Relaxed structures from a DFT study of Ga on Si's site near the interface of SiO2 on the polar faces of GaN

They can include metastable forms and reference structures, such as a clean host or a free molecule. Learned potentials proposed many of the starting structures, and made any amorphous part.

A periodic cell (Ga80H6N75O73Si32, charge +3), relaxed in r2SCAN:
266
Lattice="11.4786 0 0 -0.4415 11.4701 0 0.483 -0.349 25.1699" pbc="T T T"
N 2.3 8.857 0.424
N 8.455 7.21 0.506
N 4.587 11.12 0.603
N 9.374 4.192 0.702
N 6.246 4.893 0.741
N 3.218 5.741 0.71
N 0.111 6.49 0.702
N 5.405 8.016 0.678
N 1.883 0.468 0.834
N 1.001 3.477 0.846
N 10.702 9.568 0.822
N 7.713 10.358 0.843
N 10.307 1.194 0.905
N 7.19 1.932 0.892
N 4.098 2.727 0.954
Ga 1.871 7.073 1.245
Ga 10.244 7.741 1.239
Ga 4.064 9.35 1.204
Ga 3.707 0.887 1.339
Ga 11.116 4.751 1.347
Ga 8.011 5.445 1.26
Ga 7.192 8.552 1.312
Ga 1.021 10.096 1.3
Ga 6.754 0.118 1.378
Ga 8.97 2.44 1.423
Ga 2.752 4.005 1.425
Ga 4.989 6.214 1.363
Ga 0.559 1.709 1.485
Ga 5.87 3.193 1.506
Ga 9.447 10.893 1.482
N 1.884 7.048 3.242
N 10.239 7.777 3.241
N 4.078 9.317 3.214
N 6.741 0.121 3.343
N 3.663 0.891 3.327
N 11.136 4.727 3.32
N 8.049 5.495 3.259
N 4.973 6.255 3.309
N 7.178 8.535 3.275
N 1.008 10.073 3.274
N 0.57 1.679 3.417
N 8.942 2.437 3.386
N 5.858 3.19 3.427
N 2.753 3.979 3.365
N 9.405 10.845 3.413
Ga 3.202 5.773 3.937
Ga 0.109 6.527 3.896
Ga 8.498 7.262 3.931
Ga 5.402 8.049 3.913
Ga 2.333 8.817 3.919
Ga 10.73 9.539 3.939
Ga 4.532 11.078 3.947
Ga 1.897 0.374 3.96
Ga 10.277 1.166 4.017
Ga 7.182 1.898 4.001
Ga 4.073 2.679 3.987
Ga 0.988 3.473 3.989
Ga 9.367 4.237 3.956
Ga 6.303 4.994 3.97
Ga 7.625 10.311 3.963
N 1.869 0.377 5.923
N 7.163 1.909 5.946
N 4.062 2.692 5.943
N 0.979 3.454 5.934
N 9.357 4.232 5.919
N 6.286 4.995 5.922
N 3.206 5.759 5.894
N 0.107 6.522 5.881
N 8.491 7.27 5.902
N 5.405 8.042 5.891
N 2.323 8.826 5.89
N 10.725 9.553 5.9
N 7.62 10.314 5.924
N 4.527 11.086 5.913
N 10.267 1.152 5.968
Ga 3.632 0.891 6.54
Ga 8.929 2.438 6.545
Ga 5.843 3.21 6.548
Ga 2.736 3.988 6.547
Ga 11.132 4.733 6.525
Ga 1.885 7.038 6.499
Ga 10.25 7.795 6.545
Ga 6.737 0.119 6.562
Ga 0.564 1.664 6.578
Ga 8.034 5.502 6.582
Ga 4.964 6.265 6.563
Ga 7.166 8.54 6.567
Ga 4.087 9.307 6.557
Ga 0.985 10.076 6.583
Ga 9.392 10.814 6.556
N 1.908 7.036 8.441
N 6.746 0.117 8.518
N 3.622 0.898 8.486
N 0.562 1.653 8.541
N 8.913 2.428 8.484
N 5.829 3.211 8.498
N 2.698 3.996 8.501
N 11.126 4.711 8.477
N 8.013 5.489 8.545
N 4.964 6.249 8.533
N 10.243 7.801 8.509
N 7.172 8.532 8.53
N 4.094 9.302 8.527
N 9.409 10.791 8.507
N 0.974 10.079 8.564
Ga 0.136 6.518 9.001
Ga 10.241 1.127 9.088
Ga 7.148 1.924 9.132
Ga 4.04 2.709 9.06
Ga 9.358 4.206 9.125
Ga 2.308 8.797 9.143
Ga 4.518 11.115 9.103
Ga 1.892 0.385 9.225
Ga 0.955 3.441 9.188
Ga 6.251 4.963 9.242
Ga 3.193 5.758 9.166
Ga 8.494 7.261 9.197
Ga 5.423 8.015 9.191
Ga 7.656 10.313 9.187
Ga 10.708 9.548 9.28
N 0.202 6.522 10.873
N 10.162 1.131 10.977
N 3.968 2.762 10.95
N 7.1 1.934 11.073
N 9.343 4.203 11.051
N 3.192 5.754 11.119
N 2.334 8.806 11.095
N 7.699 10.315 11.114
N 4.492 11.145 11.065
N 1.927 0.409 11.222
N 0.876 3.424 11.208
N 6.205 4.936 11.249
N 8.492 7.233 11.165
N 5.42 8.029 11.186
N 10.733 9.492 11.342
Ga 4.094 9.35 11.509
Ga 11.082 4.837 11.623
Ga 6.755 0.131 11.661
Ga 3.722 1.036 11.721
Ga 0.425 1.566 11.743
Ga 8.886 2.426 11.7
Ga 10.317 7.592 11.718
Ga 5.709 3.106 11.758
Ga 2.695 3.982 11.779
Ga 7.997 5.434 11.8
Ga 1.868 7.024 11.752
Ga 7.205 8.562 11.835
Ga 4.91 6.261 11.949
Ga 1.05 10.088 11.95
Ga 9.434 10.88 11.984
O 10.64 6.035 13.065
O 11.278 0.485 13.151
O 4.912 2.069 13.211
H 2.674 3.926 13.319
H 1.665 6.957 13.289
O 6.048 11.12 13.352
O 8.858 2.183 13.469
O 8.215 5.264 13.572
O 7.192 8.719 13.648
O 1.63 9.877 13.64
O 4.849 6.347 13.761
O 8.606 10.858 13.976
Si 7.063 10.227 14.234
Si 9.629 5.556 14.283
Ga 9.934 1.017 14.366
Si 5.004 2.45 14.829
O 3.171 8.049 14.799
O 6.085 3.672 14.902
Si 2.487 9.516 14.949
O 10.193 4.24 14.993
O 3.718 10.572 15.008
Si 3.969 6.666 15.082
O 2.848 5.474 15.222
O 3.536 2.914 15.332
O 9.652 6.836 15.271
O 5.508 1.216 15.725
O 6.334 10.345 15.683
O 10.605 1.715 15.839
O 1.013 3.554 15.753
Si 2.532 4.04 15.931
O 7.399 5.884 16.026
Si 4.906 11.09 15.987
Si 10.929 3.274 16.082
Si 6.816 4.352 16.192
O 1.603 9.561 16.282
O 4.788 6.808 16.503
Si 8.56 6.974 16.452
O 7.949 3.349 16.745
O 8.257 8.561 16.656
O 10.562 9.889 16.843
O 5.659 4.503 17.325
O 2.731 4.247 17.492
Si 0.556 9.592 17.495
Si 9.092 9.675 17.51
O 4.433 10.791 17.499
O 10.381 3.589 17.591
O 8.207 11.024 17.685
Si 5.309 6.003 17.854
O 9.148 6.495 17.879
Si 8.851 3.301 18.11
O 0.572 8.16 18.274
O 0.995 10.778 18.523
O 6.633 6.54 18.66
O 8.671 1.884 18.846
Si 2.821 4.942 18.93
O 4.113 5.927 18.931
Si 4.999 -0.159 19.03
Si 8.115 0.379 19.004
O 9.453 9.223 19.028
O 8.303 4.429 19.148
Si 8.146 6.043 19.078
O 6.524 0.337 19.185
O 4.07 1.16 19.247
O 1.519 5.834 19.258
Si 1.026 7.337 19.6
O 3.025 3.688 19.908
Si 1.275 -0.098 20.029
O 4.133 10.07 20.019
O 1.686 1.463 20.173
Si 3.18 2.118 20.214
O 2.28 8.132 20.246
O 8.251 11.136 20.348
Si 9.514 10.14 20.375
O 8.61 6.703 20.47
O 10.797 11.111 20.498
O 11.263 7.174 20.65
Si 2.936 9.439 20.931
O 1.812 10.595 21.057
Si 9.806 7.411 21.3
O 9.535 8.998 21.508
O 3.945 2.178 21.642
O 5.438 0.078 22.317
O 3.277 8.984 22.476
Si 4.815 1.486 22.775
O 9.698 6.774 22.826
O 5.728 8.959 23.403
O 4.927 4.461 23.497
O 11.08 4.564 23.542
O 1.154 7.631 23.475
O 9.749 2.218 23.64
O 6.013 2.275 23.557
O 8.385 4.438 23.622
O 2.326 5.016 23.561
O 6.98 6.547 23.648
O 1.12 1.205 23.732
O 7.784 -0.241 23.813
O 4.289 6.892 23.775
O 8.3 8.631 23.829
Si 2.292 8.71 23.752
O 9.914 10.648 23.839
Ga 5.6 10.692 23.79
O 3.712 0.977 23.914
Ga 6.63 4.063 23.949
Ga 0.762 5.894 23.892
Si 8.541 7.046 23.922
O 1.598 10.188 23.871
Si 9.798 3.764 24.039
Ga 10.854 0.892 24.077
Si 3.77 5.375 24.081
Si 5.743 7.552 24.071
Si 2.3 0.267 24.235
Si 8.442 10.165 24.235
H 7.661 1.546 25.035
H 1.491 3.078 24.991
H 11.129 9.343 24.974
H 4.659 2.406 25.108

A periodic cell (Ga80H6N75O73Si32, net moment 1 μB), relaxed in r2SCAN:
266
Lattice="11.4786 0 0 -0.4415 11.4701 0 0.483 -0.349 25.1699" pbc="T T T"
N 2.291 8.85 0.435
N 8.447 7.206 0.509
N 4.582 11.113 0.604
N 9.368 4.183 0.699
N 6.237 4.88 0.745
N 3.211 5.733 0.715
N 0.106 6.481 0.712
N 5.399 8.01 0.687
N 1.874 0.459 0.848
N 0.997 3.466 0.849
N 10.697 9.562 0.826
N 7.708 10.354 0.842
N 10.302 1.188 0.907
N 7.184 1.924 0.899
N 4.097 2.721 0.967
Ga 4.06 9.347 1.218
Ga 8.002 5.433 1.266
Ga 1.868 7.062 1.263
Ga 10.241 7.733 1.254
Ga 7.185 8.548 1.327
Ga 1.016 10.088 1.319
Ga 6.745 0.112 1.386
Ga 3.705 0.881 1.35
Ga 8.964 2.431 1.437
Ga 2.75 3.995 1.436
Ga 11.11 4.739 1.36
Ga 4.985 6.201 1.372
Ga 0.551 1.701 1.503
Ga 5.866 3.184 1.526
Ga 9.441 10.888 1.494
N 1.884 7.039 3.248
N 10.237 7.768 3.244
N 4.077 9.311 3.22
N 6.738 0.113 3.346
N 3.665 0.883 3.332
N 11.133 4.715 3.318
N 8.045 5.488 3.256
N 4.972 6.248 3.314
N 7.176 8.529 3.28
N 1.008 10.063 3.282
N 0.57 1.67 3.423
N 8.938 2.43 3.39
N 5.854 3.183 3.44
N 2.752 3.969 3.37
N 9.404 10.838 3.417
Ga 3.201 5.762 3.947
Ga 0.106 6.514 3.904
Ga 8.493 7.252 3.936
Ga 5.398 8.042 3.923
Ga 2.335 8.807 3.93
Ga 10.729 9.532 3.946
Ga 1.9 0.369 3.969
Ga 10.275 1.162 4.026
Ga 7.176 1.892 4.012
Ga 4.068 2.67 4.005
Ga 0.985 3.466 4
Ga 9.362 4.233 3.963
Ga 6.303 4.989 3.98
Ga 7.622 10.308 3.972
Ga 4.53 11.071 3.961
N 1.886 0.366 5.925
N 7.161 1.898 5.95
N 0.983 3.446 5.932
N 9.359 4.23 5.915
N 6.293 4.985 5.928
N 3.213 5.745 5.894
N 0.114 6.504 5.878
N 8.492 7.26 5.9
N 5.41 8.035 5.897
N 2.338 8.812 5.893
N 10.734 9.54 5.9
N 7.622 10.309 5.929
N 4.534 11.074 5.926
N 10.274 1.148 5.972
N 4.063 2.675 5.957
Ga 8.927 2.437 6.538
Ga 11.135 4.714 6.537
Ga 1.893 7.021 6.505
Ga 10.258 7.772 6.535
Ga 9.403 10.803 6.546
Ga 6.741 0.111 6.574
Ga 3.644 0.873 6.567
Ga 0.582 1.655 6.571
Ga 5.844 3.2 6.557
Ga 2.736 3.976 6.561
Ga 8.042 5.491 6.594
Ga 4.969 6.253 6.567
Ga 7.175 8.53 6.567
Ga 4.098 9.298 6.576
Ga 1.003 10.063 6.575
N 1.917 7.022 8.434
N 6.754 0.114 8.538
N 3.645 0.87 8.525
N 0.594 1.641 8.528
N 8.908 2.434 8.466
N 5.831 3.204 8.506
N 2.704 3.983 8.504
N 11.128 4.687 8.484
N 4.974 6.242 8.527
N 10.252 7.77 8.489
N 7.185 8.532 8.531
N 1.005 10.067 8.549
N 9.425 10.789 8.496
N 8.023 5.483 8.562
N 4.113 9.299 8.556
Ga 10.253 1.153 9.022
Ga 0.149 6.494 9.004
Ga 7.154 1.928 9.131
Ga 4.038 2.704 9.072
Ga 9.361 4.194 9.141
Ga 2.318 8.772 9.149
Ga 1.9 0.37 9.231
Ga 0.963 3.428 9.201
Ga 6.251 4.96 9.238
Ga 3.201 5.747 9.18
Ga 8.5 7.261 9.194
Ga 5.442 7.997 9.19
Ga 10.737 9.516 9.203
Ga 7.668 10.315 9.166
Ga 4.546 11.103 9.157
N 10.198 1.177 10.899
N 0.215 6.488 10.87
N 3.978 2.732 10.958
N 7.111 1.935 11.082
N 9.341 4.177 11.093
N 3.213 5.742 11.103
N 2.35 8.778 11.098
N 7.737 10.337 11.112
N 0.888 3.391 11.222
N 6.205 4.928 11.25
N 8.495 7.248 11.176
N 5.46 8.01 11.188
N 10.779 9.451 11.232
N 4.558 11.111 11.192
N 1.937 0.378 11.262
Ga 4.107 9.288 11.491
Ga 11.102 4.81 11.618
Ga 6.824 0.136 11.718
Ga 0.422 1.522 11.74
Ga 8.898 2.386 11.67
Ga 5.705 3.098 11.735
Ga 10.34 7.567 11.662
Ga 9.548 10.889 11.686
Ga 3.734 1.022 11.751
Ga 2.702 3.976 11.799
Ga 7.998 5.433 11.773
Ga 1.881 6.976 11.795
Ga 7.231 8.589 11.845
Ga 1.067 10.028 11.927
Ga 4.906 6.241 11.952
O 11.111 0.271 13.084
O 10.617 6.01 13.059
O 4.874 2.037 13.228
H 2.719 3.953 13.323
H 1.678 6.914 13.306
O 7.117 0.162 13.503
O 8.799 1.954 13.516
O 8.149 5.339 13.565
O 7.075 8.959 13.616
O 1.45 9.751 13.667
O 4.851 6.371 13.776
Si 9.588 5.537 14.242
Si 7.122 10.35 14.443
Ga 9.969 0.735 14.483
Si 4.918 2.48 14.819
O 3.287 8.169 14.828
O 6.035 3.675 14.876
O 10.06 4.13 14.872
Si 2.399 9.52 14.929
O 8.626 10.708 14.921
O 3.481 10.748 14.956
Si 4.009 6.744 15.105
O 3.464 2.996 15.307
O 9.672 6.75 15.314
O 2.871 5.598 15.351
O 6.02 10.316 15.639
O 10.81 1.714 15.693
O 0.95 3.782 15.7
O 5.373 1.269 15.778
Si 2.5 4.141 15.939
Si 10.916 3.282 15.979
O 7.393 5.84 16.047
Si 4.679 11.15 15.983
Si 6.763 4.33 16.174
O 1.576 9.497 16.308
O 4.848 6.872 16.528
Si 8.555 6.922 16.462
O 8.215 8.501 16.637
O 7.863 3.287 16.721
O 10.544 9.889 16.843
O 5.604 4.497 17.3
Si 9.039 9.673 17.428
O 10.312 3.538 17.486
O 2.667 4.149 17.525
Si 0.525 9.58 17.509
O 4.217 10.825 17.494
O 8.115 10.99 17.645
Si 5.283 6 17.849
O 9.133 6.467 17.901
Si 8.803 3.25 18.054
O 0.519 8.162 18.311
O 0.971 10.783 18.521
O 6.608 6.485 18.691
O 8.619 1.837 18.803
Si 2.778 4.902 18.93
O 4.067 5.893 18.906
Si 4.897 -0.161 19.025
Si 8.036 0.337 18.963
O 9.377 9.214 18.964
O 6.443 0.292 19.117
O 8.286 4.376 19.112
Si 8.125 5.992 19.082
O 1.476 5.813 19.233
O 4.022 1.18 19.29
Si 0.996 7.311 19.609
Si 1.225 -0.12 20.038
O 2.96 3.688 19.964
O 4.053 10.06 20.007
O 1.653 1.432 20.236
O 2.262 8.085 20.249
Si 3.14 2.121 20.282
Si 9.449 10.111 20.317
O 8.176 11.1 20.308
O 10.725 11.096 20.443
O 8.595 6.633 20.479
O 11.237 7.139 20.662
Si 2.887 9.407 20.945
O 1.721 10.523 21.061
Si 9.775 7.379 21.303
O 9.487 8.968 21.45
O 3.938 2.189 21.684
O 5.348 0.034 22.327
O 3.251 8.949 22.471
Si 4.822 1.467 22.807
O 9.67 6.767 22.828
O 5.727 8.953 23.408
O 4.917 4.468 23.5
O 11.054 4.583 23.536
O 1.131 7.635 23.494
O 6.036 2.229 23.578
O 9.77 2.221 23.616
O 8.357 4.409 23.628
O 2.321 5.029 23.559
O 1.114 1.184 23.728
O 6.97 6.558 23.652
O 7.78 -0.249 23.802
O 4.267 6.905 23.797
O 8.312 8.634 23.821
Si 2.288 8.697 23.774
O 9.906 10.646 23.826
Ga 5.593 10.694 23.776
Ga 0.756 5.891 23.919
Si 8.524 7.05 23.938
O 1.621 10.188 23.874
O 3.695 1.012 23.953
Si 9.784 3.761 24.042
Ga 6.598 3.996 23.965
Ga 10.849 0.887 24.102
Si 3.77 5.375 24.087
Si 5.728 7.551 24.085
Si 8.438 10.166 24.24
Si 2.3 0.267 24.256
H 7.637 1.543 25.042
H 1.491 3.062 24.995
H 11.126 9.334 24.979
H 4.662 2.395 25.122

A periodic cell (Ga80H6N75O73Si32, charge +1), relaxed in r2SCAN:
266
Lattice="11.4786 0 0 -0.4415 11.4701 0 0.483 -0.349 25.1699" pbc="T T T"
N 2.301 8.85 0.434
N 8.456 7.206 0.507
N 4.593 11.115 0.605
N 9.379 4.184 0.702
N 6.247 4.883 0.747
N 3.222 5.735 0.716
N 0.116 6.481 0.712
N 5.407 8.012 0.685
N 1.885 0.459 0.85
N 10.706 9.561 0.828
N 7.718 10.355 0.845
N 10.313 1.188 0.909
N 7.195 1.926 0.899
N 1.009 3.468 0.851
N 4.107 2.722 0.964
Ga 10.25 7.733 1.249
Ga 4.069 9.348 1.213
Ga 3.716 0.881 1.345
Ga 8.014 5.436 1.264
Ga 1.877 7.064 1.258
Ga 7.195 8.548 1.32
Ga 1.026 10.087 1.314
Ga 6.757 0.112 1.383
Ga 8.977 2.432 1.434
Ga 2.761 3.997 1.433
Ga 11.121 4.741 1.357
Ga 4.995 6.206 1.37
Ga 0.563 1.703 1.499
Ga 5.878 3.186 1.522
Ga 9.452 10.887 1.49
N 1.895 7.04 3.249
N 10.247 7.769 3.244
N 4.088 9.312 3.22
N 6.749 0.115 3.346
N 3.676 0.885 3.332
N 11.145 4.718 3.321
N 8.056 5.49 3.259
N 4.983 6.25 3.316
N 7.186 8.53 3.279
N 1.018 10.064 3.281
N 0.581 1.672 3.423
N 8.949 2.432 3.392
N 5.865 3.185 3.439
N 2.764 3.972 3.371
N 9.414 10.839 3.417
Ga 3.212 5.765 3.946
Ga 0.117 6.516 3.901
Ga 8.503 7.255 3.935
Ga 5.41 8.045 3.922
Ga 2.345 8.809 3.928
Ga 10.74 9.532 3.943
Ga 1.911 0.368 3.964
Ga 10.286 1.161 4.022
Ga 7.189 1.892 4.008
Ga 4.081 2.671 4.001
Ga 0.998 3.467 3.995
Ga 9.374 4.234 3.961
Ga 6.313 4.99 3.978
Ga 7.633 10.307 3.967
Ga 4.542 11.072 3.957
N 1.895 0.37 5.922
N 7.171 1.901 5.95
N 0.996 3.451 5.932
N 9.37 4.234 5.918
N 6.302 4.989 5.929
N 3.224 5.75 5.898
N 0.124 6.51 5.88
N 8.501 7.265 5.902
N 5.421 8.039 5.899
N 2.346 8.816 5.895
N 10.744 9.544 5.9
N 7.631 10.311 5.926
N 4.544 11.079 5.926
N 10.284 1.15 5.971
N 4.074 2.681 5.957
Ga 8.939 2.439 6.536
Ga 11.147 4.72 6.533
Ga 1.902 7.028 6.505
Ga 10.267 7.778 6.536
Ga 9.409 10.805 6.546
Ga 6.753 0.113 6.574
Ga 3.653 0.878 6.561
Ga 0.592 1.659 6.567
Ga 5.857 3.204 6.556
Ga 2.749 3.981 6.559
Ga 8.051 5.498 6.592
Ga 4.98 6.259 6.569
Ga 7.184 8.536 6.572
Ga 4.107 9.302 6.574
Ga 1.01 10.069 6.576
N 1.925 7.028 8.441
N 6.764 0.116 8.536
N 3.649 0.881 8.517
N 0.603 1.648 8.522
N 8.915 2.436 8.465
N 5.841 3.208 8.506
N 2.711 3.989 8.509
N 11.139 4.694 8.482
N 4.982 6.247 8.534
N 10.259 7.776 8.493
N 7.192 8.539 8.539
N 4.12 9.302 8.55
N 9.428 10.788 8.495
N 8.028 5.49 8.557
N 1.01 10.074 8.553
Ga 10.266 1.147 9.02
Ga 0.155 6.5 9.005
Ga 7.164 1.925 9.138
Ga 4.052 2.704 9.071
Ga 9.369 4.2 9.136
Ga 4.551 11.109 9.149
Ga 1.908 0.378 9.237
Ga 0.969 3.429 9.203
Ga 6.261 4.963 9.245
Ga 3.21 5.753 9.178
Ga 8.507 7.265 9.203
Ga 5.449 8.006 9.199
Ga 2.328 8.783 9.15
Ga 10.741 9.524 9.215
Ga 7.676 10.318 9.19
N 10.207 1.179 10.888
N 0.22 6.502 10.874
N 3.98 2.749 10.956
N 7.11 1.937 11.081
N 9.352 4.192 11.07
N 3.218 5.75 11.113
N 2.358 8.789 11.102
N 7.74 10.34 11.142
N 4.545 11.128 11.149
N 0.889 3.403 11.229
N 8.501 7.252 11.177
N 5.461 8.022 11.194
N 10.779 9.462 11.239
N 1.941 0.393 11.263
N 6.212 4.936 11.252
Ga 4.117 9.314 11.5
Ga 11.097 4.824 11.63
Ga 6.816 0.146 11.742
Ga 8.917 2.404 11.698
Ga 10.338 7.58 11.683
Ga 9.541 10.904 11.723
Ga 3.743 1.033 11.758
Ga 0.416 1.531 11.758
Ga 5.719 3.107 11.752
Ga 2.708 3.983 11.794
Ga 8.01 5.436 11.78
Ga 1.885 6.996 11.779
Ga 7.234 8.584 11.877
Ga 1.063 10.044 11.931
Ga 4.92 6.256 11.963
O 11.105 0.309 13.089
O 10.628 6.028 13.065
O 4.877 2.044 13.214
H 2.704 3.953 13.326
H 1.668 6.911 13.297
O 8.811 1.99 13.439
O 6.748 -0.095 13.505
O 8.176 5.31 13.561
O 7.092 8.817 13.669
O 1.429 9.736 13.665
O 4.835 6.35 13.779
Si 9.597 5.562 14.263
Ga 9.841 0.831 14.429
Si 7.023 10.248 14.442
Si 4.942 2.447 14.823
O 3.228 8.12 14.815
O 8.527 10.749 14.764
O 6.051 3.647 14.881
Si 2.378 9.498 14.932
O 3.486 10.698 14.947
O 10.108 4.215 14.958
Si 3.975 6.709 15.103
O 3.484 2.96 15.302
O 2.842 5.545 15.31
O 9.632 6.822 15.278
O 10.711 1.711 15.704
O 0.969 3.673 15.723
O 6.005 10.212 15.718
O 5.393 1.217 15.755
Si 2.504 4.091 15.941
Si 10.907 3.267 16.014
O 7.377 5.848 16.024
Si 4.676 11.1 15.987
Si 6.774 4.327 16.173
O 1.555 9.495 16.306
Si 8.526 6.946 16.445
O 4.802 6.839 16.526
O 8.182 8.521 16.646
O 7.89 3.305 16.724
O 10.519 9.871 16.83
O 5.612 4.487 17.298
Si 9.025 9.671 17.444
O 10.332 3.513 17.534
O 2.694 4.153 17.52
Si 0.5 9.576 17.504
O 4.165 10.826 17.493
O 8.126 11.005 17.639
Si 5.276 5.984 17.851
O 9.119 6.472 17.873
Si 8.808 3.252 18.073
O 0.508 8.158 18.306
O 0.935 10.78 18.519
O 6.604 6.489 18.674
O 8.59 1.844 18.822
Si 2.776 4.9 18.932
O 4.074 5.88 18.922
Si 4.878 -0.161 19.017
Si 8.022 0.338 18.957
O 9.372 9.215 18.975
O 6.428 0.276 19.09
O 8.289 4.388 19.119
Si 8.123 6.001 19.068
O 1.473 5.812 19.219
O 4.016 1.186 19.295
Si 0.99 7.308 19.601
Si 1.201 -0.123 20.036
O 2.94 3.686 19.967
O 4.04 10.068 20.013
O 1.639 1.427 20.236
O 2.257 8.077 20.246
Si 3.121 2.119 20.28
Si 9.432 10.117 20.326
O 8.151 11.095 20.306
O 8.59 6.651 20.462
O 10.702 11.109 20.456
O 11.234 7.14 20.659
Si 2.871 9.405 20.936
O 1.697 10.513 21.057
Si 9.771 7.385 21.293
O 9.481 8.973 21.459
O 3.913 2.183 21.691
O 5.388 0.055 22.317
O 3.248 8.961 22.468
Si 4.817 1.473 22.798
O 9.67 6.766 22.819
O 5.725 8.957 23.407
O 4.927 4.469 23.501
O 11.065 4.578 23.539
O 1.136 7.632 23.496
O 6.026 2.245 23.573
O 9.771 2.217 23.627
O 8.371 4.414 23.631
O 2.328 5.022 23.565
O 1.127 1.191 23.736
O 6.974 6.554 23.652
O 7.788 -0.245 23.811
O 4.275 6.902 23.793
O 8.309 8.633 23.827
Si 2.289 8.699 23.768
O 9.916 10.644 23.832
Ga 5.603 10.696 23.776
O 3.713 0.982 23.95
Ga 0.763 5.889 23.912
Si 8.531 7.048 23.931
O 1.611 10.184 23.882
Si 9.795 3.759 24.043
Ga 6.613 4.017 23.96
Ga 10.86 0.886 24.095
Si 3.776 5.375 24.087
Si 5.735 7.553 24.08
Si 8.446 10.165 24.24
Si 2.306 0.261 24.256
H 7.657 1.543 25.042
H 1.501 3.064 24.996
H 11.137 9.334 24.98
H 4.675 2.398 25.119
